Calculated properties

| Crystal | Space group | Case | Method | Remark | Result |
|---|---|---|---|---|---|
| hydroxyl-covered wurtzite-type ZnO(0001) bearing 5.6 bridge-bonded OH groups per square nanometer | - | Cl atom (in BCl; bonded to B) of reacted BCl3 (split into BCl (on O) and 2 × Cl (on Zn)), coverage 0.92 per nm² | r2SCAN+rVV10 | the slab has an unscreened polarization field; other products may be lower | bonded Cl–B distance 1.79 Å; Δz above the uppermost heavy atom of the adsorbate-free surface 3.0 Å |
| amorphous In-Zn mixed oxide with a molar In-to-Zn ratio of 1:2 | - | In atom (with a share of the trapped electrons; neighbours O at 2.17, 2.19, 2.28, 2.28 and 2.41 Å; nearest metal Zn at 2.83 Å; 2.04 Å from the defect) at an O vacancy (charge 0; the missing O was bonded to 2 In and 3 Zn; nearest metals Zn at 2.0 Å, In at 2.0 Å, Zn at 2.1 Å, In at 2.2 Å and Zn at 2.5 Å) | r2SCAN meta-GGA | a learned potential made the glass; it may ionize in a larger cell | change in atomic-sphere s occupancy Δns (same atom, with the defect minus without) 0.12 |
| amorphous Si3N4 with 4.3 NH2 and 4.3 NH per nm² | - | tris(dimethylamino)silane adsorbed, 1.16 nm² cell, gas at 10 Pa | transition-state theory on HSE06-D3(BJ)//r2SCAN+rVV10 | not checked against measurements; one patch of a glass that a learned potential made; the reference surface relaxed to a lower form; the slab has a lower form | log10 of the fractional coverage of physisorbed or chemisorbed intact molecules in equilibrium with the gas at 250 °C, not counting reactions -6.2 |
| second intermediate in the aqueous cleavage of the Ti-N bond of Ti(OH)3-NH2 (a cluster model of the oxidised surface of a nitride of Ti) by HCl | - | 3 further explicit waters, etchant at 1 mol/L, its parts already together, a path on which the metal first binds the new group; at this point: with the bond whole and a new group other than water on the metal | B3LYP-D4/C-PCM | - | d(Ti–N) for the bond to the leaving group 2.186 Å; new Ti–Cl bond length 2.457 Å; new bond–leaving group bond angle 86 degrees |
| layered hexagonal (held flat) GaN with Zn on 16.7% of the cation sites and Si on 16.7% of the cation sites | - | stress-free, one quasi-random Ga32Zn8Si8N48 cell | r2SCAN+rVV10 | not checked against measurements | a lattice parameter 3.275 Å; c-axis lattice parameter 4.637 Å |
| a-InGaZnO₄ (cooling rate 3 K/ps) | - | In atom (neighbours O at 2.01, 2.03 and 2.16 Å; H at 1.84 Å; nearest metal Zn at 3.27 Å; 1.84 Å from the defect) at an O vacancy holding two H (charge +2; as one H on metal and a hydroxyl; the missing O was bonded to 2 In and 1 Zn; nearest metals In at 2.1 Å, Zn at 2.1 Å, In at 2.2 Å, Ga at 2.9 Å and Zn at 3.4 Å) | r2SCAN meta-GGA | not checked against measurements; a learned potential made the glass; without the cell's charged background, about 0.2 eV higher per unit of positive charge; with the core hole its sign may differ | In 1s binding energy shift without final-state effects, relative to the In average in the defect-free film 0.59 eV; In 1s binding energy shift in the initial-state approximation, relative to the same atom without the defect 0.65 eV |
| hydroxylated alpha-Al₂O₃ (0001) carrying 15.3 × 10¹⁴ bridging OH/cm² | - | cell's unreacted O-H bonds (19, held in place) around the step O-MoF5* + H2O → O-MoF4(OH)* + HF (earlier: MoF6 binds at O-H and loses F as HF), 1.4 nm² cell | PBEsol Born charges | not checked against measurements; the product may have lower forms; rough, from few k-points | total integrated IR intensity of their stretching bands after the step (out-of-plane polarization) 284 km/mol |
| Ag | Fm-3m | Nb on Ag's site at the top of the slip by 1/6[11-2] on (111) | RPBE on r2SCAN geometries | not checked against measurements | segregation energy at the site closest to the fault plane (negative = bound) 0.050 eV; segregation energy at the lowest-energy site near the fault (negative = bound) 0.001 eV |